Calculated properties

## CaMn3SiGe3O12 (R-3)
PBEsol results
remark: not the ground state
E_f: -1.84 eV per atom

## InGa2BSb4 (R3m)
PET-OMat-S (machine-learned potential) results
bulk modulus K: 49 GPa

## ilmenite-type ZnSnO3, +1% uniaxial deformation along [0001]
PBEsol results
electron band mass: 0.19 m_0

## Al2SeSCl2 (Pm), +2.4% uniaxial deformation along [010]
TASK results
directionally averaged hole effective mass (harmonic mean): 2.089 m_0
optical transition energy (median): 9.641 eV

## TiTe2 (P63mc)
r2SCAN+rVV10 results
E_f: -0.83 eV per atom
expt.: TiTe2 (P-3m1): formation enthalpy -50.9 kcal/mol, or -0.736 eV/atom

## Li2MoS4 (Fd-3m)
HSE06 results
E_f: -0.77 eV per atom

## Pb5SnZnSe7 (R3m), -1% uniaxial deformation along [0001]
r2SCAN results
a-axis length: 4.265 Å
lattice constant c: 73.71 Å
theoretical density: 7.608 g/cc
⟨d_NN⟩: 2.938 Å
shortest bond length from Zn to its first coordination sphere: 2.697 Å
longest Zn–X distance (X = first-shell neighbor): 2.943 Å

## C14H14PtO16 (P-1)
LDA results
computed minimum direct band gap: 1.599 eV